Calculated properties

## Mg2AsI (space group R3m), +1.5% uniaxial strain along [11-20]
DFT-PBEsol results
mean transverse strain: -0.548 %

## SiO2 (space group P6222), +1% uniaxial strain parallel to [0001]
DFT-PBE results
mean transverse strain: -0.409 %